Calculated properties

## MoSeTe in R3m, #160
r2SCAN+rVV10 results
m_e*: 0.49 m_0

## YInO3 in P3m1, #156
mBJ results
m_e*: 0.45 m_0

## AlInP2 in P3m1, #156, on the lattice of InGaP2
PBEsol results
remark: doubtful
m_e*: 0.38 m_0

## Zn3MgSSe3 in Pm, #6, -2% biaxial strain in the (001) plane
LDA results
m_e*: 0.13 m_0

## rock-salt KCl in Fm-3m
r2SCAN results
m_e*: 0.45 m_0
experiment: electron mass = 0.922 m_e (polaron mass, cyclotron resonance)

## Zr2HfSiO8 in I-4, #82
PBE results
m_e*: 2.97 m_0

## HfTiO4 in Pmc21, +1.5% biaxial strain in the (100) plane
r2SCAN results
remark: doubtful: two programs disagree under PBEsol
m_e*: 1.59 m_0

## BaSrTi2O6 in P4/mmm
LDA results
m_e*: 0.55 m_0

## SnCdO3 in C2/m, #12, -2% biaxial strain in the (001) plane
LAK results
m_e*: 0.22 m_0

## Hf2ZrTiO8 in P-42m
LDA results
remark: doubtful
m_e*: 2.46 m_0

## defect chalcopyrite Ga2HgSe4 in I-4, #82, +1.5% uniaxial strain along [001], other dimensions held
LDA results
m_e*: 0.09 m_0

## AuK5As2 in P6_3/mmc, #194
PBEsol results
m_e*: 0.23 m_0

## Cd3SiO5 in P4/nmm, #129, +0.5% biaxial strain in the (001) plane
PBEsol results
m_e*: 0.24 m_0

## ZrGe3O8 in C222, #21, -1% biaxial strain in the (100) plane
PBE results
m_e*: 0.36 m_0

## LiSbSe2 in R-3m, #166
WC results
m_e*: 0.16 m_0

## BaSnP2O8 in C2/m, +1.6% uniaxial strain along [001]
r2SCAN+D3(BJ)-ATM results
m_e*: 0.62 m_0